Computed values

At the PBEsol on HSE06 geometries level, a H–P defect pair (H_i–P_C) in 4H-SiC (space group P63mc, hexagonal) (4H polytype, charge +1, spin 1/2, on the hexagonal site of C, about Cs symmetry, nucleus: C with 4 Si at 1.85 to 1.89 Å, 3.69 Å from the atom with the most spin) (remark: this charge is never the stable one) shows an isotropic ¹³C hyperfine coupling a of 29.2 MHz, an axial ¹³C hyperfine coupling b (A∥ = a + 2b) of 2.97 MHz and a net spin on the atom (in its Voronoi cell) of 0.032 electrons.